Simulation summary

MgCdS2 [R3m], Se substituting for S (next to 3 Cd and 1 Mg), 1 in 14 | PBE0@PBE | calculated max. energy gap near E_F 3.507 eV | calculated electronic gap between occupied and empty levels 3.507 eV
breithauptite (NiSb) [P63/mmc], neutral Ni vacancy, 48-atom cell | PBE | average outward movement of the atoms coordinating the defect site -0.022 Å | maximum displacement of a host atom from its unrelaxed position 0.066 Å
ZrTi3Ge4Si4 [C222, #21] | PET-OMat-S (machine-learned potential) | B_0 119 GPa
L12 Ni3Pd(111), 6.3 Å thick film | PBE | WF 5.02 eV
TiTaAgAl3(010) [Amm2, #38], 6.0 Å thick film | PBE | surface energy γ 1.70 J/m2
Ga2TeSe [R3m], P substituting for Se, under -1.2% of biaxial strain in the (0001) plane (on the ordered crystal's own axes), 1 in 7 | rev-vdW-DF2 | substitution energy 1.16 eV
ordered Cd0.5Zn0.5Se(11-20) [R3m, #160], 4.1 Å thick film | HSE06@PBE | electron affinity χ 3.29 eV
In2Ga4P3Sb3 [Pmm2, #25], Si on the Ga site (Si_Ga) (next to 4 Sb), substitution level 1/8 | PBEsol | DOS within ~0.4 eV of E_F 0.152 states/eV per atom
cubic InAs [F-43m, #216] | PBE | a-axis length 6.188 Å [observed: a = 6.058 Å (cubic)]
YScInN3(110) [I4mm, #107], 4.7 Å thick film | PBEsol | electron affinity χ 3.21 eV
MgZn2Te3(100) [Imm2, #44], 4.4 Å thick film | PET-OMAD-S (machine-learned potential) | surface energy γ 0.28 J/m2
lonsdaleite-type Sn(10-11), 8.8-Å-thick slab passivated with hydrogen | PBE+D3(BJ) | E_vac − E_VBM 4.65 eV